Task: estimate the r2SCAN+rVV10 result for a substrate-free Hf0.5Zr0.5O2 film with a thickness of 6 cation layers, cut parallel to the (010) plane of the polar Pca21 crystal (polar axis c, Hf and Zr in alternate planes, 2×1 cell, bare, doped with 1 Ti for Hf per 53 Å² cell, dopants in the middle layers) (remark: not checked against measurements; the k-mesh can miss a band edge).
Answer: ionisation energy (face with the higher vacuum level) 8.12 eV, ionisation energy (face with the lower vacuum level) 7.92 eV, electron affinity (face with the higher vacuum level) 4.90 eV, electron affinity (face with the lower vacuum level) 4.70 eV and calculated band gap (counting any surface states) 3.22 eV

Task: estimate the one-shot HSE06 on r2SCAN+rVV10 orbitals and geometries result for a Pbcn ZrO2 (111) slab in vacuum (3 cation layers) (indices defined for lattice constants 5.0, 5.6, 5.2 Å, nothing adsorbed) (remark: this method missed its lab check; the Pbcn crystal isn't quite a minimum; it may have no barrier to the lower form; only metastable; the k-mesh can miss a band edge).
Answer: ionisation energy (from the bulk band edge, face with the higher vacuum level) 8.42 eV and ionisation energy (from the bulk band edge, face with the lower vacuum level) 7.97 eV

Task: estimate the one-shot HSE06 on r2SCAN+rVV10 orbitals and geometries result for a freestanding (001)-oriented monoclinic Hf0.5Zr0.5O2 (P21/c) thin film with a thickness of 6 cation layers (Hf and Zr in alternate planes, 2×1 cell, bare, doped with 2 N for O and 1 O vacancy per 53 Å² cell, dopants in the outermost cation layer at the face with the lower vacuum level before doping) (remark: not checked against measurements; the k-mesh can miss a band edge).
Answer: ionisation energy (face with the higher vacuum level before doping) 8.50 eV, ionisation energy (face with the lower vacuum level before doping) 7.44 eV, electron affinity (face with the higher vacuum level before doping) 3.68 eV, electron affinity (face with the lower vacuum level before doping) 2.61 eV and calculated band gap (counting any surface states) 4.83 eV

Task: estimate the r2SCAN+rVV10 result for a free-standing (101) film of 8 cation layers cut from polar orthorhombic (Pca21) HfO2 (polar axis c, with 3 HF taken up on each face per 36 Å² cell) (remark: the same calculation in HSE06 missed its lab check; it may have no barrier to the lower form; sensitive to the arrangement of H; only metastable; the k-mesh can miss a band edge).
Answer: ionisation energy (from the bulk band edge, polarization's positive face) 5.90 eV

Q: What does one-shot HSE06 on r2SCAN+rVV10 orbitals and geometries give for a freestanding (0001)-oriented α-Al2O3 (corundum structure, R-3c) film 7 cation layers thick (In-doped, 1 In for Al per 78 Å² cell, dopants in the second cation plane, bare, 2 × 2 lateral supercell, indexing cell 4.8 × 4.8 × 13.0 Å) (remark: not checked against measurements; the k-mesh can miss a band edge)?
A: The ionisation energy (face near the dopants) is 7.25 eV, the ionisation energy (far face) is 7.37 eV, the electron affinity (face near the dopants) is 1.30 eV, the electron affinity (far face) is 1.42 eV and the calculated band gap (counting any surface states) is 5.96 eV.

Q: What does one-shot HSE06 on r2SCAN+rVV10 orbitals and geometries give for a substrate-free (01-11) slab of 6 cation planes cut from hexagonal La2O3 (space group P-3m1) (indexing cell 3.9 × 3.9 × 6.1 Å, surface cell 2×1, HF coverage per face: 3 per 55 Å²) (remark: not checked against measurements; sensitive to the arrangement of H; the k-mesh can miss a band edge)?
A: The ionisation energy (mean of both faces) is 6.43 eV, the electron affinity (mean of both faces) is 0.95 eV and the calculated band gap (counting any surface states) is 5.48 eV.

Task: estimate the r2SCAN+rVV10 result for an unsupported ultrathin film of rutile-phase GeO2 (P42/mnm) consisting of 6 cation planes parallel to (101) (2 × (NH in place of O) per 46 Å² on each face, 2×1 supercell) (remark: not checked against measurements; sensitive to the arrangement of H; the k-mesh can miss a band edge).
Answer: ionisation energy (mean of both faces) 6.72 eV, electron affinity (mean of both faces) 4.46 eV and calculated band gap (counting any surface states) 2.26 eV

Task: estimate the one-shot HSE06 on r2SCAN+rVV10 orbitals and geometries result for a substrate-free Hf0.5Zr0.5O2 film with a thickness of 6 cation layers, cut parallel to the (001) plane of the polar Pca21 crystal (polarization parallel to c, Hf and Zr on alternate planes, 1×2 cell, 2 × (OH⁻ added at the polarization's positive face, H⁺ added at its negative face), 1 Ca substituting Hf and 1 O vacancy per 53 Å² cell, dopants in the outermost cation layer at the polarization's negative face) (remark: not checked against measurements; sensitive to the arrangement of H; the k-mesh can miss a band edge).
Answer: ionisation energy (polarization's positive face) 7.45 eV, ionisation energy (polarization's negative face) 7.30 eV, electron affinity (polarization's positive face) 2.20 eV, electron affinity (polarization's negative face) 2.05 eV and calculated band gap (counting any surface states) 5.25 eV

Q: What does r2SCAN+rVV10 give for a self-supporting (100)-cut sheet of tetragonal anatase (I41/amd) TiO2 made up of 8 layers of cations (2×1 slab model with a 72 Å² cross section, 4 NH3 added to each of its two faces) (remark: the same calculation in HSE06 missed its lab check; sensitive to the arrangement of H; the k-mesh can miss a band edge)?
A: The ionisation energy (from the bulk band edge, mean of both faces) is 4.87 eV.

Q: What does r2SCAN+rVV10 give for a free-standing (101) slab of tetragonal (P42/nmc) ZrO2 with 6 cation layers (indexing cell 3.6 × 3.6 × 5.2 Å, adsorbates: none, defects per 45 Å² cell: 1 Ca_Zr and 1 V_O, dopant location: middle layers) (remark: not checked against measurements; the doped film is only metastable; the k-mesh can miss a band edge)?
A: The ionisation energy (face with the higher vacuum level) is 7.15 eV, the ionisation energy (face with the lower vacuum level) is 6.87 eV, the electron affinity (face with the higher vacuum level) is 2.91 eV, the electron affinity (face with the lower vacuum level) is 2.63 eV and the calculated band gap (counting any surface states) is 4.24 eV.

Q: What does one-shot HSE06 on r2SCAN+rVV10 orbitals and geometries give for a substrate-free ZrO2 film with a thickness of 6 cation layers, cut parallel to the (111) plane of the polar Pca21 crystal (P along c, 1 × (+OH⁻ positive face, +H⁺ negative face), 2 Al-for-Zr substitution and 1 V_O per 46 Å² surface cell, dopants in the inner middle layers) (remark: not checked against measurements; sensitive to the arrangement of H; the k-mesh can miss a band edge)?
A: The ionisation energy (polarization's positive face) is 7.29 eV, the ionisation energy (polarization's negative face) is 6.57 eV, the electron affinity (polarization's positive face) is 2.06 eV, the electron affinity (polarization's negative face) is 1.34 eV and the calculated band gap (counting any surface states) is 5.23 eV.

Task: estimate the r2SCAN+rVV10 result for a free-standing (001) film of 6 cation layers cut from polar orthorhombic (Pca21) Hf0.5Zr0.5O2 (polar axis c, Hf and Zr in alternate planes, 1×2 cell, with 2 × (OH⁻ added on the positive face and H⁺ added on the negative face), doped with 2 Dy for Hf and 1 O vacancy per 53 Å² cell, dopants in the middle layers) (remark: not checked against measurements; includes the doped film's leaving its phase; includes a move of the O vacancy to the surface; sensitive to the arrangement of H; the k-mesh can miss a band edge; 4f levels left out).
Answer: ionisation energy (polarization's positive face) 5.27 eV, ionisation energy (polarization's negative face) 7.20 eV, electron affinity (polarization's positive face) 2.62 eV, electron affinity (polarization's negative face) 4.55 eV and calculated band gap (counting any surface states) 2.65 eV